compound & symmetry & system & functional & remark & result \\
\hline
intermetallic Sr₂Au₃Ag₄ & Fmmm & -0.75% uniaxial strain along [001] & GGA-PBEsol & - & electronic density of states near the Fermi level (within about 0.2 eV) 0.330 states/eV per atom; strain energy 0.334 meV atom⁻¹; σ_uniaxial (tensile > 0) -0.783 GPa \\
lithium gold fluoride Li₃AuF₆ & R3 & - & LDA & doubtful: a missing or small moment may come from starting with too little spin, or none & electronic density of states near the Fermi level (within about 0.2 eV) 1.020 states/eV per atom \\
intermetallic NiCoSn₈ & C222 & on the lattice of NiAuSn8 & r2SCAN+rVV10 & - & electronic density of states near the Fermi level (within about 0.2 eV) 0.474 states/eV per atom \\
Ti4Si2SnPb & P2/m & - & LDA & - & electronic density of states near the Fermi level (within about 0.2 eV) 0.570 states/eV per atom \\
intermetallic Pd₇Al₃ & C2/m & -1.6% biaxial strain in the (010) plane & vdW-DF-cx & - & electronic density of states near the Fermi level (within about 0.2 eV) 0.298 states/eV per atom \\
intermetallic Ca₂PdAu₃In₂ & P3m1 & - & optB88-vdW & - & electronic density of states near the Fermi level (within about 0.2 eV) 0.477 states/eV per atom \\
Ag4SnSb & P4mm & - & OFR2 & - & electronic density of states near the Fermi level (within about 0.2 eV) 0.288 states/eV per atom \\
ordered Hf₀.₅Ti₀.₅Au & C2/m & +3.6% uniaxial strain along [100] & HSE & - & electronic density of states near the Fermi level (within about 0.2 eV) 0.313 states/eV per atom; spin polarization near the Fermi level 1.92 %; largest single-site spin moment (m_max) 1.306 μ_B \\
NbTi₂Si₂C₅ & P3m1 & - & WC & - & electronic density of states near the Fermi level (within about 0.2 eV) 0.373 states/eV per atom \\
intermetallic TiFe₄Ir & F4̄3m & - & HSE & doubtful & electronic density of states near the Fermi level (within about 0.2 eV) 0.556 states/eV per atom; spin polarization near the Fermi level -31.39 %; largest single-site spin moment (m_max) 2.816 μ_B \\
Co2Ga2Ge & P-3m1 & +2% biaxial strain in the (0001) plane & GGA-PBEsol & - & electronic density of states near the Fermi level (within about 0.2 eV) 0.720 states/eV per atom; strain energy 10.49 meV atom⁻¹; average in-plane stress (tensile positive) 6.239 GPa \\
intermetallic IrCo₅Ag₂ & Amm2 & +1% uniaxial strain along [001] & LDA & - & electronic density of states near the Fermi level (within about 0.2 eV) 1.402 states/eV per atom; spin polarization near the Fermi level -69.54 %; largest single-site spin moment (m_max) 1.755 μ_B \\
YZr2N3 & I4/mmm & - & AM05 & - & electronic density of states near the Fermi level (within about 0.2 eV) 0.268 states/eV per atom \\
Co₂NiGeSi₂ & P4/mmm & - & GGA-PBEsol & - & electronic density of states near the Fermi level (within about 0.2 eV) 0.597 states/eV per atom; spin polarization near the Fermi level -28.01 %; largest single-site spin moment (m_max) 0.391 μ_B \\
Sc2Ir3Sn2 & R3m & - & PBEsol+SOC & - & electronic density of states near the Fermi level (within about 0.2 eV) 0.402 states/eV per atom \\
intermetallic NbRuCoIr & F4̄3m & - & MS-PBEl & - & electronic density of states near the Fermi level (within about 0.2 eV) 1.083 states/eV per atom; average Fermi velocity 3.056 10⁵ m/s; spin polarization near the Fermi level -18.95 %; largest single-site spin moment (m_max) 1.677 μ_B \\